DFT results

Q: What does DFT-PBEsol give for SrAg4 (I4/mmm)?
A: The N(E) within ~0.2 eV of E$_F$ is 0.333 states/eV per atom, the directionally averaged bare plasma frequency is 5.800 eV, the unscreened plasma energy in the basal plane is 5.900 eV, the ħω_p,c is 5.596 eV, the direction-averaged resistivity scaling figure of merit (ρ$_{0λ}$) is 13.68 10⁻¹⁶ Ω m² and the (ρλ)_ab is 13.04 10⁻¹⁶ Ω m².

Q: What does HSEsol+SOC give for tetragonal TiNbCN (P4mm)?
A: The N(E) within ~0.2 eV of E$_F$ is 0.333 states/eV per atom.